Calculated properties

According to r2SCAN+SOC, CaGa₂Sb₂O₇ (space group R32) has a valence-band spin splitting Δv of 0.00 meV and a CB spin splitting of 4 meV.

According to r2SCAN+SOC, Li₂CaGeBr₆ (space group C2/c) has a valence-band spin splitting Δv of 0.00 meV, a linear-in-k valence-band spin-splitting parameter of 0.00 eV Å, a CB spin splitting of 0.00 meV and a SOC-induced spin-splitting parameter α (conduction band) of 0.00 eV Å.

At the r2SCAN+SOC level, Tl₃IBr₂ (space group Immm) shows a valence-band spin splitting Δv of 0.00 meV, a linear-in-k valence-band spin-splitting parameter of 0.00 eV Å, a CB spin splitting of 0.00 meV and a SOC-induced spin-splitting parameter α (conduction band) of 0.00 eV Å.

At the r2SCAN+SOC level, K4OBrCl (space group Cmcm) shows a valence-band spin splitting Δv of 0.00 meV, a linear-in-k valence-band spin-splitting parameter of 0.00 eV Å, a CB spin splitting of 0.00 meV and a SOC-induced spin-splitting parameter α (conduction band) of 0.00 eV Å.

According to r2SCAN+SOC, Pb2ThCl8 (space group Cm) has a valence-band spin splitting Δv of 3 meV and a CB spin splitting of 61 meV.

At the r2SCAN+SOC level, KHfON (space group Pca2₁) shows a valence-band spin splitting Δv of 0.00 meV and a CB spin splitting of 0.00 meV.

According to r2SCAN+SOC, CsK3Ag2Sb2 (space group Pm) has a valence-band spin splitting Δv of 180 meV, a linear-in-k valence-band spin-splitting parameter of 1.2 eV Å, a CB spin splitting of 0.00 meV and a SOC-induced spin-splitting parameter α (conduction band) of 0.12 eV Å.

At the r2SCAN+SOC level, CsKNa₂S₂ (space group P4mm) shows a valence-band spin splitting Δv of 0.00 meV and a CB spin splitting of 0.00 meV.

At the r2SCAN+SOC level, YCuSnTe2Se (space group Cmcm) shows a valence-band spin splitting Δv of 0.00 meV, a linear-in-k valence-band spin-splitting parameter of 0.00 eV Å, a CB spin splitting of 0.00 meV and a SOC-induced spin-splitting parameter α (conduction band) of 0.00 eV Å.

According to r2SCAN+SOC, Sr₃SbBO₃ (space group P6₃/mmc) has a valence-band spin splitting Δv of 0.00 meV, a linear-in-k valence-band spin-splitting parameter of 0.00 eV Å, a CB spin splitting of 0.00 meV and a SOC-induced spin-splitting parameter α (conduction band) of 0.00 eV Å.

According to r2SCAN+SOC, Cs₂SiTe₂S (space group C2/m) has a valence-band spin splitting Δv of 0.00 meV, a linear-in-k valence-band spin-splitting parameter of 0.00 eV Å, a CB spin splitting of 0.00 meV and a SOC-induced spin-splitting parameter α (conduction band) of 0.00 eV Å.

According to r2SCAN+SOC, C₂₆H₁₈Br₂N₂Ni (space group P-1) has a valence-band spin splitting Δv of 0.00 meV, a linear-in-k valence-band spin-splitting parameter of 0.00 eV Å, a CB spin splitting of 0.00 meV and a SOC-induced spin-splitting parameter α (conduction band) of 0.00 eV Å.

At the r2SCAN+SOC level, AgBiSCl₂ (space group Cmcm) shows a valence-band spin splitting Δv of 0.00 meV, a linear-in-k valence-band spin-splitting parameter of 0.00 eV Å, a CB spin splitting of 0.00 meV and a SOC-induced spin-splitting parameter α (conduction band) of 0.00 eV Å.

At the r2SCAN+SOC level, Li3BP2O8 (space group P-1) shows a valence-band spin splitting Δv of 0.00 meV, a linear-in-k valence-band spin-splitting parameter of 0.00 eV Å, a CB spin splitting of 0.00 meV and a SOC-induced spin-splitting parameter α (conduction band) of 0.00 eV Å.

At the r2SCAN+SOC level, C₄H₁₆Cd₂O₁₅S (space group C2/c) shows a valence-band spin splitting Δv of 0.00 meV, a linear-in-k valence-band spin-splitting parameter of 0.00 eV Å, a CB spin splitting of 0.00 meV and a SOC-induced spin-splitting parameter α (conduction band) of 0.00 eV Å.

According to r2SCAN+SOC, Ba₂Zr₃O₈ (space group C2/m) has a valence-band spin splitting Δv of 0.00 meV, a linear-in-k valence-band spin-splitting parameter of 0.00 eV Å, a CB spin splitting of 0.00 meV and a SOC-induced spin-splitting parameter α (conduction band) of 0.00 eV Å.

At the r2SCAN+SOC level, Li₂CuTaSe₄ (space group P-42m) shows a valence-band spin splitting Δv of 0.00 meV, a CB spin splitting of 11 meV and a SOC-induced spin-splitting parameter α (conduction band) of 0.25 eV Å.

According to r2SCAN+SOC, Li₂B₆O₉F₂ (space group Cc) has a valence-band spin splitting Δv of 0.00 meV and a CB spin splitting of 0.00 meV.

According to r2SCAN+SOC, Cd₇P₁₀ (space group Fdd2) has a valence-band spin splitting Δv of 0.00 meV and a CB spin splitting of 6 meV.

At the r2SCAN+SOC level, CdSn₂O₂BrCl (space group Cm) shows a valence-band spin splitting Δv of 10 meV and a CB spin splitting of 2 meV.

According to r2SCAN+SOC, La₂HfO₅ (space group C2/c) has a valence-band spin splitting Δv of 0.00 meV, a linear-in-k valence-band spin-splitting parameter of 0.00 eV Å, a CB spin splitting of 0.00 meV and a SOC-induced spin-splitting parameter α (conduction band) of 0.00 eV Å.

At the r2SCAN+SOC level, BiSbTe3 (space group P21/m) shows a valence-band spin splitting Δv of 0.00 meV, a linear-in-k valence-band spin-splitting parameter of 0.00 eV Å, a CB spin splitting of 0.00 meV and a SOC-induced spin-splitting parameter α (conduction band) of 0.00 eV Å.

At the r2SCAN+SOC level, C₁₀H₈ClN₃O₂Zn (space group P-1) shows a valence-band spin splitting Δv of 0.00 meV, a linear-in-k valence-band spin-splitting parameter of 0.00 eV Å, a CB spin splitting of 0.00 meV and a SOC-induced spin-splitting parameter α (conduction band) of 0.00 eV Å.

At the r2SCAN+SOC level, K2BiScSe4 (space group P2/m) shows a valence-band spin splitting Δv of 0.00 meV, a linear-in-k valence-band spin-splitting parameter of 0.00 eV Å, a CB spin splitting of 0.00 meV and a SOC-induced spin-splitting parameter α (conduction band) of 0.00 eV Å.

According to r2SCAN+SOC, C₁₃H₉NOS (space group P2₁) has a valence-band spin splitting Δv of 0.00 meV and a CB spin splitting of 0.00 meV.

According to r2SCAN+SOC, KVTeO₆ (space group P-31c) has a valence-band spin splitting Δv of 0.00 meV, a linear-in-k valence-band spin-splitting parameter of 0.00 eV Å, a CB spin splitting of 0.00 meV and a SOC-induced spin-splitting parameter α (conduction band) of 0.00 eV Å.

According to r2SCAN+SOC, C10H10Br6N2O2U (space group P-1) has a valence-band spin splitting Δv of 0.00 meV, a linear-in-k valence-band spin-splitting parameter of 0.00 eV Å, a CB spin splitting of 0.00 meV and a SOC-induced spin-splitting parameter α (conduction band) of 0.00 eV Å.

At the r2SCAN+SOC level, WO3 (space group R-3c) shows a valence-band spin splitting Δv of 0.00 meV, a linear-in-k valence-band spin-splitting parameter of 0.00 eV Å, a CB spin splitting of 0.00 meV and a SOC-induced spin-splitting parameter α (conduction band) of 0.00 eV Å.

At the r2SCAN+SOC level, ScTa(PO₄)₂(SO₄) (space group Cc) shows a valence-band spin splitting Δv of 0.00 meV, a CB spin splitting of 12 meV and a SOC-induced spin-splitting parameter α (conduction band) of 0.10 eV Å.

According to r2SCAN+SOC, K₂Cr₂O₇ (space group C2/c) has a valence-band spin splitting Δv of 0.00 meV, a linear-in-k valence-band spin-splitting parameter of 0.00 eV Å, a CB spin splitting of 0.00 meV and a SOC-induced spin-splitting parameter α (conduction band) of 0.00 eV Å.

At the r2SCAN+SOC level, La3Ag3Bi4 (space group I-43d) shows a valence-band spin splitting Δv of 8 meV and a CB spin splitting of 12 meV.

At the r2SCAN+SOC level, Lu₂ZnO₄ (space group C2/m) shows a valence-band spin splitting Δv of 0.00 meV, a linear-in-k valence-band spin-splitting parameter of 0.00 eV Å, a CB spin splitting of 0.00 meV and a SOC-induced spin-splitting parameter α (conduction band) of 0.00 eV Å.